Simulation summary

amorphous InGaZnO_x (In/Ga/Zn molar ratio 4/1/1), In atom (bonded to 5 O at 2.08 to 2.25 Å), pristine, quenched model 1 by r2SCAN with semicore states (remark: such values missed their lab check, which had only other elements; a learned potential made the glass; the sign means little, as η is near 1) => quadrupole coupling C_Q of ¹¹⁵In 99 MHz
one Au atom on free-standing pristine monolayer 1H-WSe2, at 4% biaxial tension by RPBE on r2SCAN+rVV10 geometries (remark: not checked against measurements) => barrier to pass through the sheet from where it lands 2.63 eV
S at the Σ11 (113) symmetric tilt grain boundary about [1-10] in bcc Mo, solute concentration at the boundary of 1 atom/0.99 nm² by r2SCAN (remark: only its sign was checked against measurements) => Rice-Wang change in the work of separation per solute atom (negative if embrittling) (solute at its most stable site on either fracture surface) -2.05 eV, change in the work of separation per area (solute at its most stable site on either fracture surface) -0.33 J/m²
N_O in amorphous In-Ga oxide (In:Ga = 2:1), O site with Ga–O = 1.83 Å and In–O = 2.03, 2.11 Å before defect formation by HSE06 (relaxed in HSE06) (remark: a learned potential made the glass; not checked against measurements, and a related check on crystals missed; the RPA puts such levels lower in energy; one site in one model) => transition level below conduction band (+1/-1) 0.48 eV
HCl-induced splitting of GaCl2(H2O)-AsH2 (GaAs model cluster) at its Ga–As bond under aqueous conditions, reactants plus 3 explicit H2O, preformed etchant complex conc. 1 M, incoming group attaches to the metal first by ωB97M-V/C-PCM//B3LYP-D4 (remark: this method missed its lab check; includes the metal's uptake of water; the metal may hold too few waters) => Gibbs energy of the reactant complex relative to the separated reactants (25 °C) 6.3 kJ/mol, Gibbs energy of the first transition state relative to the separated reactants (Ga-Cl forms, 25 °C) 47.4 kJ/mol, Gibbs energy of the first intermediate relative to the separated reactants (with the bond whole and a new group other than water on the metal, 25 °C) -15.0 kJ/mol, Gibbs energy of the second transition state relative to the separated reactants (H transfer, 25 °C) 38.4 kJ/mol, Gibbs energy of the second intermediate relative to the separated reactants (with the bond whole and a new group other than water on the metal, 25 °C) 19.0 kJ/mol, Gibbs energy of the product complex relative to the separated reactants (25 °C) -31.2 kJ/mol
cation-codoped polar orthorhombic ZrO2 containing Al (12.5% of cation sites) and Nb (12.5% of cation sites), fully relaxed Zr24Al4Nb4O64 supercell, one special quasi-random structure by r2SCAN+rVV10 (remark: not checked against measurements) => mean optical permittivity 4.99
Ir adatom on Ru(10-10) by PBEsol (remark: the same calculation in r2SCAN+rVV10 missed its lab check on metal adatoms) => adsorption energy from the free atom (negative if bound) -7.602 eV
4H-SiC (P63mc), F on C's site, on the quasi-cubic site of C, net spin 0 μB at charge +1 and 1 μB at charge 0 by HISS (remark: such values missed their lab check) => vertical photoionization energy (electron release from charge 0) 1.31 eV, vertical emission energy if radiative (hole capture at charge 0) 2.37 eV
the reaction NHN* → N2* + H* on Ir(211) by RPBE//rev-vdW-DF2 => activation barrier from the adsorbed reactant 0.96 eV
antiparallel PtSe2 homobilayer switching from AbC AcB to AbC BaC stacking by interlayer sliding, strain: +2% biaxial, stacking order: bottom → top, anions: uppercase by r2SCAN+rVV10 (remark: this method missed its lab check) => width of a shear domain wall (Frenkel-Kontorova model) 3.07 nm
hydroxylated monoclinic ZrO2(-111), with 4.5 bridging OH per nm², S atom (in C2H5S; bonded to C, and to Zr of the surface; accepting 2 H bonds from O) of reacted EtSH (split into C2H5S (on Zr) and H (on O)), coverage 0.75 per nm² by PBEsol ΔSCF on r2SCAN+rVV10 geometries (remark: its lab check passed, but had no case like this; other products may be lower) => core-level S 2p3/2 binding energy (from the vacuum level of the adsorbate-free surface, calibrated to one measured line) 166.16 eV
Al1 Sb1 (F-43m), glide on (111) with slip vector 1/6[11-2], glide set, biaxially stretched by 2% parallel to the slip plane by LDA on r2SCAN geometries (remark: not checked against measurements) => unstable stacking fault energy (relaxed only along the normal) 1050 mJ/m², fault energy after the whole slip (relaxed only along the normal) 33.3 mJ/m²
Lu1 Si1 (Cmcm), 0.2 at.% Lu-rich by RPBE + transition-state theory with r2SCAN vibrations (remark: the same calculation in r2SCAN missed its lab check on diffusion in compounds; a lower path may exist) => Arrhenius activation energy at 300 °C of the net-transport (not tracer) diffusivity of whole formula units (along a) 4.06 eV, log10 of the net-transport (not tracer) diffusivity of whole formula units in cm²/s at 100 °C (along a) -56.3, log10 of the net-transport (not tracer) diffusivity of whole formula units in cm²/s at 300 °C (along a) -37.1, log10 of the net-transport (not tracer) diffusivity of whole formula units in cm²/s at 400 °C (along a) -31.8
the gas-phase dissociative ionization e⁻ + Mg(EtCp) → Mg⁺ + EtCp + 2 e⁻ by PBE0-D3(BJ)//ωB97X-D3(BJ) (remark: not checked against measurements) => thermochemical threshold energy at 0 K 9.45 eV
gas-phase dissociative ionization e⁻ + Al(iPr)3 → Al(iPr)2 + iPr⁺ + 2 e⁻ by ωB97M-V//ωB97X-D3(BJ) (remark: not checked against measurements) => thermochemical threshold energy at 0 K 10.34 eV
β-Si3N4, interstitial Ag atom (Ag(i)) by HSE06 (remark: a lower state may be missing; a charge may not be stable; this method missed its lab check on levels) => emission width at 300 K (hole capture at charge 0) 0.63 eV
gaseous Mo(CO)2(PMe3), name: dicarbonyl(trimethylphosphine)molybdenum by binary-encounter-Bethe (BEB) theory on Hartree-Fock orbitals with an ωB97M-V threshold (remark: not checked against measurements; Hartree-Fock's electronic state may differ from DFT's) => electron-impact ionization rate coefficient (Maxwellian electrons, kT = 2 eV) 2.3e-15 m³/s, electron-impact ionization rate coefficient (Maxwellian electrons, kT = 3 eV) 1.1e-14 m³/s, electron-impact ionization rate coefficient (Maxwellian electrons, kT = 5 eV) 4.7e-14 m³/s, electron-impact ionization rate coefficient (Maxwellian electrons, kT = 10 eV) 2e-13 m³/s
amorphous InGaZnO_x (In/Ga/Zn molar ratio 2/3/1), O atom (bonded to 1 In and 2 Ga; 2.35 Å from the defect) at an O vacancy holding one H (charge -1; as H on metal; the missing O was bonded to 1 In and 2 Ga; nearest metals Ga at 1.6 Å, Ga at 2.2 Å, In at 2.5 Å, Ga at 2.7 Å and Ga at 3.5 Å) by HSE06 on r2SCAN geometries (remark: such values missed their lab check; a learned potential made the glass; it may ionize in a larger cell; metals trap two of the electrons, and in HSE06 such forms are almost never as stable as charge +1) => quadrupole coupling C_Q of ¹⁷O 5.90 MHz
amorphous Si2N2O with surface coverages of 1.7 nm⁻² for NH2, 3.4 nm⁻² for OH and 3.4 nm⁻² for NH, reaction O-H* + GeH4 → O-GeH3* + H2, slab cell with a surface area of 1.18 nm² by optB88-vdW//r2SCAN+rVV10 (remark: not checked against measurements; its edge-sharing tetrahedra may be unusually reactive; one patch of a glass that a learned potential made; the slab has a lower form) => reaction energy (from the separated reactants to the adsorbed products) -0.34 eV, reaction energy (from the separated reactants to the separated products) -0.25 eV, desorption energy of the gaseous product 0.09 eV
(101) surface of α-cristobalite SiO2 with Si-CH3 groups at a coverage of 4.9 nm⁻², surface Si atom (bonded to 3 O, and to F of the adsorbate; 2.3 Å below the adsorbate-free surface's top heavy atom) beside reacted NF3 (split into CH3F2N (with CH3 from the slab, with no bond to the surface) and F (on Si)), surface concentration Γ = 0.61 nm⁻² by r2SCAN on r2SCAN+rVV10 geometries (remark: other products may be lower) => Bader charge of Si (ground state) 3.24 e, Bader charge of Si (with the core hole, counting its charge) 3.54 e
one yttrium atom on an unsupported 1H-WS2 monolayer with two neighbouring columns of sulfur removed by rev-vdW-DF2 on r2SCAN+rVV10 geometries (remark: the same calculation in r2SCAN+rVV10 missed its lab check; a lower state that displaces an atom of the sheet isn't counted) => binding energy (at its deepest site, against the free atom, positive if bound) 5.26 eV, energy relative to an adatom on the pristine sheet (at its deepest site) -3.34 eV
Si(001)-(2×1) with all other surface sites capped by H, reaction SiH2CH3* + H* → SiH2* + CH4(g) (elimination from an adsorbed fragment; the group's CH3 leaves with the other site's H) at the two atoms of one dimer (Si-SiH2CH3 and Si-H), lateral cell area of 2.36 nm² by RPBE//r2SCAN+rVV10 (remark: not checked against measurements; may be too high, as the path was followed without spin) => activation barrier 2.79 eV
In2O3 in the amorphous phase, O atom (bonded to 4 In at 2.18 to 2.31 Å), pristine, quenched model 3 by LAK on r2SCAN geometries (remark: such values missed their lab check; a learned potential made the glass) => quadrupole coupling C_Q of ¹⁷O -1.79 MHz
Li vacancy on Li-terminated L12 Al3Li(100), surface atoms displaced to the lowest-energy structure found in the as-cut cell by r2SCAN + transition-state theory with r2SCAN vibrations (remark: this method missed its lab check on pure metals' adatoms; its lowest form is Al vacancy plus Al on Li's site; this form of the face wouldn't be stable in equilibrium) => log10 of the defect's own diffusion coefficient in cm²/s at 300 °C -7.1, log10 of the surface mass-transport diffusivity δD in cm³/s at 100 °C (stoichiometric crystal) -21.3, log10 of the surface mass-transport diffusivity δD in cm³/s at 300 °C (stoichiometric crystal) -17.2, log10 of the surface mass-transport diffusivity δD in cm³/s at 400 °C (stoichiometric crystal) -16.1